Crystal, Space group, System, Theory, Remark, Result
m-ZrO2, -, "point defect C_O, on the O site with 4 Zr neighbours at a mean 2.21 Å, net spin 1 μB at charge -1 and 0 μB at charge -2", r²SCAN + one-dimensional multiphonon theory with HSE06 coupling, "one charge is never the lowest (negative U); such values missed their lab check badly, and real capture can be far faster", σ_n(T = 300 K) for direct multiphonon capture of an electron at a defect of charge -1 1.6e-20 cm²
N_O-H complex near the a-Al2O3/a-InGaZnO4 interface, -, 2.5 Å into the amorphous InGaZnO4 from interface 1, r2SCAN meta-GGA, one site in one model; the passivant doesn't stay bonded at the defect; this method missed its lab check, "d(O-H), q = +6 0.972 Å; harmonic O–H stretching wavenumber in charge state +6 3669 cm⁻¹; anharmonic oxygen-hydrogen stretching wavenumber, charge +6 3498 cm⁻¹; harmonic O-D bond-stretching wavenumber, charge state q = +6 2671 cm⁻¹; anharmonic O–D stretching-mode wavenumber (q = +6) 2579 cm⁻¹"
monoclinic HfO2, P21/c, "vanadium (V, which isn't a vacancy) on Hf's site, charge -2, spin 3/2, about C1 symmetry, nucleus: O with 2 Hf at 1.98 to 2.06 Å and 1 V at 2.15 Å, 2.15 Å from the atom with the most spin", PBEsol on HSE06 geometries, -, Fermi contact hyperfine coupling a_iso of ¹⁷O 3.25 MHz; anisotropic part b of the ¹⁷O hyperfine interaction (A∥ = a_iso + 2b) -0.33 MHz; ¹⁷O quadrupole coupling constant -1.10 MHz; net spin within the atom's Voronoi cell 0.034 electrons
(101) surface of α-cristobalite SiO2 with 4.9 Q³ silanols/nm², -, "band of the antisymmetric C-H stretch of CH3 bonded to two Al (the lower in wavenumber of 2 such; one mode per cell) at the reacting site after the step O-SiMe3* + Al2Me6 → O-Al2Me5* + SiMe4 (earlier: SiMe3(NMe2) binds at O-H and loses NMe2 as HNMe2), 1.6 nm² cell", rev-vdW-DF2, such values missed their lab check in r2SCAN+rVV10; the product may have lower forms, harmonic wavenumber 3013 cm⁻¹
bare Ru(0001) surface, -, "one impact of a neutral 25 eV O atom, incident along the normal, aimed at a point 0.1 Å from the highest Ru atom, on a line that passes 0.10 Å from Ru at the top and 1.48 Å from Ru 2.0 Å below the top, slab at 0 K, depths below the host's highest atom, negative above it", r²SCAN molecular dynamics, "the pseudopotentials make the closest collision's repulsion too high; one trajectory, not a mean", projectile KE after 22.3 fs 15.17 eV
"indium gallium oxide (amorphous, 2 In per 1 Ga)", -, "O atom (of a hydroxyl; neighbours In at 2.20 Å (which has 6 O), In at 2.20 Å (7 O), In at 2.48 Å (6 O); H at 0.989 Å; 0.99 Å from the defect) at interstitial H (charge +1; as a hydroxyl; nearest metals In at 2.5 Å, In at 2.6 Å, Ga at 2.6 Å, In at 3.0 Å and In at 3.3 Å)", r²SCAN ΔSCF, "a learned potential made the glass; without the cell's charged background, about 0.2 eV higher per unit of positive charge", XPS chemical shift ΔE_b of the O 1s level relative to its mean in the defect-free film 1.31 eV
"indium zinc oxide (amorphous, 5 In per 1 Zn)", -, "O atom (bonded to 4 In; 2.92 Å from the defect) at an O vacancy (charge 0; the missing O was bonded to 3 In and 1 Zn; nearest metals In at 2.1 Å, Zn at 2.1 Å, In at 2.1 Å, In at 2.4 Å and In at 3.8 Å)", r2SCAN meta-GGA, not checked against measurements; a learned potential made the glass; it may ionize in a larger cell; with the core hole its sign may differ, "initial-state O 1s core-level binding energy shift relative to the O average in the defect-free film 0.43 eV; initial-state contribution to the O 1s binding energy shift, referenced to the same atom with no defect present 0.11 eV"
the aqueous cleavage of the Ti-O bond of Ti(OSiH3)2(OH)-OSiH3 (a cluster model of a silicate of Ti) by HF2⁻, -, "3 further explicit waters, etchant at 1 mol/L, a path on which the metal first binds the new group", ωB97M-V/SMD//B3LYP-D4, "this method missed its lab check; no saddle was found, so a constrained structure stands in for it; includes the metal's uptake of water; the metal may hold too few waters; forms with a further bridge, which can be much lower, were left out", electronic energy of TS4 (Ti–O bond cleavage) relative to the separated reactants -90.5 kJ/mol